When amorphous (SnO2)0.65(ZnO)0.3(ZrO2)0.05 is calculated with r2SCAN with HSE06's shift (remark: a learned potential made the glass), the refractive index at 633 nm is 2.058.
When amorphous ZrO2-HfO2 (molar ratio 83:17) is calculated with DFT (r2SCAN) (remark: a learned potential made the glass), the static dielectric constant is 22.8.
When amorphous Si18Te82 (at.%) is calculated with r2SCAN+D3 (remark: a learned potential made the glass), the formation energy is 0.0585 eV/atom.
When amorphous (SnO2)0.484(In2O3)0.236(GeO2)0.242(Al2O3)0.038 is calculated with r2SCAN+rVV10 (remark: a learned potential made the glass), the density is 6.149 g/cm³, the Young's modulus is 112 GPa, the mean coordination of the cations is 5.49, the mean bond length is 2.046 Å and the formation energy is -1.83 eV/atom.
We ran r2SCAN with HSE06's shift on amorphous Ga29As31Se40 (at.%) (remark: a learned potential made the glass; this method failed a lab check: Tauc gap, between like materials) and found that its calculated Tauc gap is 1.47 eV.
When amorphous Ti85Ta8Hf7 oxide is calculated with DFT (r2SCAN) (remark: a learned potential made the glass), the static dielectric constant is 28.9.
When amorphous Sr0.42Al0.32Hf0.26O0.98N0.29 is calculated with r2SCAN with HSE06's shift (remark: a learned potential made the glass), the calculated Tauc gap is 3.82 eV and the refractive index at 633 nm is 1.936.
We ran r2SCAN with HSE06's shift on amorphous Hf57Sr43 oxide (remark: a learned potential made the glass) and found that its calculated Tauc gap is 5.35 eV and its refractive index at 633 nm is 1.931.
We ran DFT (r2SCAN) on amorphous (BaO)0.441(SiO2)0.429(La2O3)0.13 (remark: a learned potential made the glass) and found that its static dielectric constant is 13.3.
When amorphous Ge30As27Te43 (at.%) is calculated with DFT (r2SCAN) (remark: a learned potential made the glass), the static dielectric constant is 21.0.
We ran DFT (r2SCAN) on amorphous Ge17Sb30Te34Se19 (at.%) (remark: a learned potential made the glass) and found that its static dielectric constant is 36.5.
We ran r2SCAN+rVV10 on amorphous Si0.57La0.37Y0.06O0.93N0.57 (remark: a learned potential made the glass) and found that its density is 4.596 g/cm³, its Young's modulus is 105 GPa, its mean coordination of the cations is 5.24, its mean bond length is 2.164 Å and its formation energy is -2.60 eV/atom.
When amorphous Co56Hf20B24 (at.%) is calculated with DFT (r2SCAN) (remark: a learned potential made the glass), the density is 10.44 g/cm³, the mean bond length is 2.512 Å and the formation energy is -0.201 eV/atom.
We ran r2SCAN with HSE06's shift on amorphous (In2O3)0.325(SnO2)0.464(SiO2)0.212 (remark: a learned potential made the glass) and found that its refractive index at 633 nm is 1.971.
We ran r2SCAN+rVV10 on amorphous (Ta2O5)0.587(HfO2)0.413 (remark: a learned potential made the glass) and found that its density is 8.025 g/cm³, its Young's modulus is 106 GPa, its mean coordination of the cations is 5.87, its mean bond length is 2.003 Å and its formation energy is -3.19 eV/atom.
We ran DFT (r2SCAN) on amorphous W67Co33 (remark: a learned potential made the glass) and found that its density is 16.47 g/cm³, its mean coordination is 12.6, its mean bond length is 2.757 Å and its formation energy is 0.339 eV/atom.